Computed values

Task: estimate the PBEsol+D3 result for Cs3AuCl2 (I4/mmm).
Answer: lowest optical phonon at the zone centre (negative if imaginary) 21.18 cm⁻¹

Q: What does DFT (PBEsol) give for HfNiCuSi2 (I-4m2)?
A: The lowest optical phonon at the zone centre (negative if imaginary) is 135.3 cm⁻¹.

Task: estimate the PET-OMat-S+D3(BJ) (machine-learned potential) result for GaAl3N3P (Amm2).
Answer: lowest optical phonon at the zone centre (negative if imaginary) 113.1 cm⁻¹

Task: estimate the SOGGA result for rock-salt indium nitride ((110) biaxial strain, ε = -2.4%).
Answer: lowest optical phonon at the zone centre (negative if imaginary) 285.2 cm⁻¹

Q: What does r2SCAN meta-GGA give for K2CuF2Br2 (C2/m)?
A: The lowest optical phonon at the zone centre (negative if imaginary) is -51.53 cm⁻¹.

Task: estimate the r2SCAN meta-GGA result for LiCuGa2Se4 (I-4) (+0.75% uniaxial strain along [110]).
Answer: lowest optical phonon at the zone centre (negative if imaginary) 68.32 cm⁻¹, mean electronic relative permittivity 7.106 and long-wavelength refractive index (mean over directions) 2.666

Q: What does HSE06 hybrid DFT give for YAl2GaN4 (Pm)?
A: The lowest optical phonon at the zone centre (negative if imaginary) is 125.7 cm⁻¹.

Q: What does PET-MAD-S 1.6 (machine-learned potential) give for Ti2Nb2C3N (Cmmm)?
A: The lowest optical phonon at the zone centre (negative if imaginary) is 147.2 cm⁻¹.

Task: estimate the EAM (force field) result for WNi2 (P6/mmm).
Answer: lowest optical phonon at the zone centre (negative if imaginary) 34.01 cm⁻¹

Task: estimate the MACE-MPA-0 (machine-learned potential) result for Zn2TiO4 (P-3m1).
Answer: lowest optical phonon at the zone centre (negative if imaginary) -65.48 cm⁻¹

Task: estimate the r2SCAN meta-GGA result for MgZrIrIn (F-43m) (+3% uniaxial strain along [110]).
Answer: lowest optical phonon at the zone centre (negative if imaginary) 116.4 cm⁻¹, mean electronic relative permittivity 19.00 and long-wavelength refractive index (mean over directions) 4.359

Q: What does r2SCAN meta-GGA give for Sn7S5Se2 (R-3m) (keeping the Pb7S5Se2 lattice)?
A: The lowest optical phonon at the zone centre (negative if imaginary) is -109.1 cm⁻¹.

Q: What does r2SCAN meta-GGA give for BaNbP2O8 (C2/m)?
A: The lowest optical phonon at the zone centre (negative if imaginary) is 61.26 cm⁻¹.

Task: estimate the rVV10 result for W4Se5Te3 (P3m1) (ε = +3% along [1-100], all other strain components zero).
Answer: lowest optical phonon at the zone centre (negative if imaginary) 12.50 cm⁻¹

Task: estimate the r2SCAN meta-GGA result for Ca3PdAs4 (Immm).
Answer: lowest optical phonon at the zone centre (negative if imaginary) 45.49 cm⁻¹

Task: estimate the DFT-LDA result for Cd2ZnSeTe2 (I-4m2) (+2.4% shear strain between [001] and [100]).
Answer: lowest optical phonon at the zone centre (negative if imaginary) 40.55 cm⁻¹